Computed values

* lithium niobate-type MgTiO3, temperature: 600: r²SCAN κ_L along the highest-κ direction at 600 K (r2SCAN, BTE) 6.18 W/m·K, 600 K lattice thermal conductivity (LTC) in the lowest-κ direction from r2SCAN Boltzmann transport calculations 5.86 W/m·K, lattice thermal conductivity anisotropy ratio κ_max/κ_min at 600 K (BTE, r2SCAN) 1.05, isotopically pure average lattice thermal conductivity at 600 K (r2SCAN, BTE) 6.10 W/m·K, mean relative phonon linewidth at 600 K (BTE, r2SCAN) 3.2 %, coherence fraction κ_C/(κ_P + κ_C) at 600 K from r2SCAN BTE calculations 14 %
* AlVO4 (space group Cmcm, #63), temperature: 600: r²SCAN κ_L along the highest-κ direction at 600 K (r2SCAN, BTE) 11.30 W/m·K, isotopically pure average lattice thermal conductivity at 600 K (r2SCAN, BTE) 9.98 W/m·K, Γ_4ph/Γ_total of heat-carrying phonons at 600 K (r2SCAN, BTE) 7 %, r2SCAN BTE mean free path Λ_50 at 50% thermal conductivity accumulation at 600 K 17.3 nm
* ZrO2 (space group Pca2_1, #29), temperature: 600: r²SCAN κ_L along the highest-κ direction at 600 K (r2SCAN, BTE) 5.32 W/m·K, 600 K lattice thermal conductivity (LTC) in the lowest-κ direction from r2SCAN Boltzmann transport calculations 4.18 W/m·K, lattice thermal conductivity anisotropy ratio κ_max/κ_min at 600 K (BTE, r2SCAN) 1.27, isotopically pure average lattice thermal conductivity at 600 K (r2SCAN, BTE) 4.73 W/m·K, mean relative phonon linewidth at 600 K (BTE, r2SCAN) 4.0 %, coherence fraction κ_C/(κ_P + κ_C) at 600 K from r2SCAN BTE calculations 17 %